First-principles data

DFT (r2SCAN) predicts that Ta3Ni4 in I4/mmm has a V/N of 13.7 Å³/atom.

OFR2 gives CdGaAsSe in R3m a V/N of 25.0 Å³/atom.

DFT (PBEsol) predicts that Ba<sub>4</sub>Co<sub>3</sub>NiGa<sub>8</sub> in Cm has a V/N of 20.9 Å³/atom.

SG4 predicts that Au<sub>6</sub>ZnCu in P4/mmm has a V/N of 15.9 Å³/atom.